- cubic LiHfNiGa (F-43m, no. 216): r²SCAN E_f -0.51 eV/atom
- orthorhombic Ta6NbRu5 (Immm, no. 71): r²SCAN density of electronic states at ε_F 0.69 per eV per atom
- hexagonal Ti4C3Sb (P6_3/mmc, no. 194): r²SCAN principal EFG component V_zz at the Sb site -27.0 ×10²¹ V/m², asymmetry parameter η of the Sb EFG tensor 0.00, magnitude of the Sb quadrupole coupling constant 355 MHz, maximum antimony nuclear quadrupole resonance (NQR) frequency 106 MHz
- AgMg2WO6 (P21/c): r²SCAN hydrostatic pressure coefficient of the energy gap 4.0 meV/GPa, computed volume deformation potential of the band gap a_V -0.53 eV, computed V(∂E_g^dir/∂V) -0.51 eV, logarithmic volume derivative of the magnetic moment 0.45, bulk modulus B 131 GPa